Calculated properties

Compound  Space group  Theory  Result
Sr3Al2Si2 (001)  Immm  RPBE  energy of hydrogen adsorption with the revised Perdew–Burke–Ernzerhof (RPBE) functional 0.02 eV
UCoGa5  P4/mmm  r²SCAN  site magnetic moment (max.) 2.17 Bohr magnetons; magnetization 0.00 T; absolute value of the spin polarization at E_F 0.00 %; lowest energy among non-FM spin configurations, referenced to FM -13.8 meV per magnetic atom
Yb2Sn2O7 pyrochlore  -  HSE  theoretical VBM–CBM gap 4.08 eV
GdNiRh  Imma  r²SCAN  density 10.71 g/cm3; formation energy with respect to competing phases 6 meV per atom; cohesive energy 5.27 eV atom⁻¹; density of states at the Fermi energy 0.83 per eV per atom